First-principles data

Q: What does HSE give for the (001) Rb2AgPS4 surface (space group P-1) (10.1 Å film)?
A: The electron affinity χ is 1.30 eV.

Q: What does HSEsol give for an isolated sheet of Sb2SSe2 (space group R-3m) (2 layers)?
A: The electron affinity χ is 4.93 eV.

Task: estimate the GAM result for the (001) Ba2Se3 surface (space group P-1) (6.5 Å film).
Answer: electron affinity χ 2.29 eV

Task: estimate the GGA-PBEsol result for the (11-20) K2CuCoH6 surface (space group P-3m1) (8.3 Å film).
Answer: electron affinity χ 2.47 eV

Q: What does HSE give for the (100) surface of Ga5P2Sb3 (space group Imm2) (6.2 Å film)?
A: The electron affinity χ is 4.60 eV.

Task: estimate the HSE result for the (11-20) Rb2LiAlF6 surface (space group P-3m1) (5.9 Å film).
Answer: electron affinity χ 1.22 eV

Q: What does GGA-PBEsol give for the (110) NaAuC2 surface (space group P4/mmm) (10.5 Å film)?
A: The electron affinity χ is 4.08 eV.

Task: estimate the HSE12s result for an isolated sheet of ordered InTe0.5Se0.5 (remark: doubtful).
Answer: electron affinity χ 4.29 eV